First-principles data

Calculations on a 2D form of SnO (tin oxide) (+0.5% uniaxial strain along a shortest lattice vector) with PBEsol yield an ionization potential (IP) of 5.52 eV. Calculations on a 2D form of Al2SeS with PW91 (remark: doubtful) yield an ionization potential (IP) of 6.08 eV. Calculations on a 2D form of SnSe (tin selenide) with PBEsol yield an ionization potential (IP) of 4.19 eV. Calculations on a 2D form of CoCl2 (cobalt chloride) with r2SCAN+rVV10 yield an ionization potential (IP) of 6.87 eV. Calculations on a sheet of WMoTe4 with HSE06 yield an ionization potential (IP) of 5.10 eV. With PBEsol, we obtain for a sheet of In3GaSe3S (-1.5% biaxial strain in its plane) an ionization potential (IP) of 6.00 eV. With PBE, we obtain for a 2D form of AsSbSeTe2 an ionization potential (IP) of 4.95 eV. With r2SCAN, we obtain for a 2D form of Nb2GaInS4Se4 (remark: doubtful) an ionization potential (IP) of 5.75 eV. With r2SCAN, we obtain for a 2D form of InGaS2 (indium gallium sulfide) (-3% biaxial strain in its plane) (remark: doubtful) an ionization potential (IP) of 6.88 eV. Calculations on a 2D form of Bi3SbSe2Te4 (+0.75% biaxial strain in its plane) with RPBE (remark: doubtful) yield an ionization potential (IP) of 5.66 eV. With HSE06@PBE, we obtain for a 2D form of AlCl3 (aluminum chloride) (-1% biaxial strain in its plane) an ionization potential (IP) of 8.84 eV. With HSE06@PBE, we obtain for a 2D form of GaTe (gallium telluride) an ionization potential (IP) of 5.65 eV. Calculations on a 2D form of InF (indium fluoride) with vdW-DF-cx yield an ionization potential (IP) of 4.87 eV. Calculations on a 2D form of Pt4Se3S3Te2 with r2SCAN (remark: doubtful) yield an ionization potential (IP) of 5.03 eV. With PBEsol, we obtain for a 2D form of ScSb3Se2Te4 (+4.8% uniaxial strain in its plane, at right angles to a shortest lattice vector) (remark: doubtful) an ionization potential (IP) of 5.00 eV. Calculations on a 2D form of As2Te3 with PBEsol+D3 yield an ionization potential (IP) of 4.47 eV.